Simulation summary

Crystal	Space group	Case	Functional	Result	experiment
BaAl2ZrO6	I-42m	on the lattice of SrAl2ZrO6	PBE	theoretical minimum direct energy gap 3.042 eV	-
NbS2	-	sheet	PBE	nearest-neighbor distance averaged over all atoms 2.483 Å; thickness between the outermost atoms 3.077 Å; a 3.375 Å; mean distance between the niobium site and the 6 closest atoms 2.483 Å	-
Fe3 Ge1 Mn3 Sn1	P6̄m2, No. 187	-	LDA	average DOS within approximately ±0.2 eV of the Fermi level 0.883 states/eV per atom; electron spin polarization in an energy window around E_F 19.75 %; highest spin moment of any atom 1.774 μ_B	-
ordered Pb₃SnSe₁.₅Te₂.₅	Amm2, No. 38	+0.5% biaxial strain in the (001) plane	GFN1-xTB (tight binding)	volume 27.6 A^3/atom	-
Ge2 Lu1	Cmmm, No. 65	-1% biaxial strain in the (100) plane	r2SCAN	a 3.898 Å; unit-cell parameter b 15.59 Å; cell length c 3.904 Å; calculated density 8.967 g cm⁻³; nearest-neighbor distance averaged over all atoms 2.728 Å; smallest first-neighbour distance of germanium 2.526 Å	-
AgCuIn4	I422	-	PBEsol	a 6.774 Å; cell length c 5.347 Å; calculated density 8.535 g cm⁻³; nearest-neighbor distance averaged over all atoms 2.812 Å	-
cubic arsenic trioxide	-	-	LDA	G_Hill 14.46 GPa; polycrystalline Young's modulus (Hill) 35.46 GPa; stiffness matrix element C11 36.88 GPa; stiffness matrix element C12 13.88 GPa; stiffness matrix element C44 16.86 GPa	As2O3 (amorphous): shear modulus 4.5 GPa, Young's modulus 11.9 GPa
Mo3 Te1	Fm3̄m, No. 225	-	PW91	volume 17.0 A^3/atom	-
Ag2 Al1 O4 Sc1	P3̄m1, No. 164	-	r2SCAN	min. optical phonon freq. at Γ (imag. as negative) 38.92 1/cm	-
TiPtS4	C2/m	-	HSE06	theoretical bandgap 1.12 eV	-
ordered Ba₀.₅Sr₀.₅ZrO₃	Fm3̄m, No. 225	+0.8% biaxial strain in the (111) plane	rigid-ion Morse (force field)	volume 14.7 A^3/atom	-
C2 Ge2 Nb1 Si3	P3m1, No. 156	-	rev-vdW-DF2	average DOS within approximately ±0.4 eV of the Fermi level 0.393 states/eV per atom	-